Computed values

Formula & Space group & System & experiment & Functional & Remark & Result \\
\hline
Ba2Si3O8 & P21/c & - & - & r²SCAN & - & hole self-trapping energy 1.21 eV; depth of the self-trapped hole's level 2.69 eV; depth of the level of a hole self-trapped on O 2.69 eV \\
Nb2N & P-3m1 & - & - & r²SCAN & - & net moment 0.00 μB per atom \\
CaBiZnVO6 & P21 & (101) facet & - & r²SCAN & perhaps lowered by a distortion & surface energy 0.59 J/m² \\
EuBi17Sb6Se35Br & Pm & - & - & r2SCAN+rVV10 & - & density 6.84 g/cm³; energy above competing phases 33 meV/atom; cohesive energy 3.09 eV/atom \\
GaAlN2 & Pmc21 & (130) surface & - & r²SCAN & - & surface energy 2.19 J/m² \\
Sn3GeSe4 & Pmc21 & - & - & r2SCAN+rVV10 & - & density 5.85 g/cm³; energy above competing phases 11 meV/atom; cohesive energy 3.54 eV/atom \\
GaTe & R3m & - & GaTe (C2/m): band gap 1.8 eV (0 K) & DD-r2SCANH with spin-orbit coupling & - & computed band gap 1.04 eV \\
Zr3WC4 & P63/mmc & (10-10) facet & - & r²SCAN & - & surface energy 2.42 J/m² \\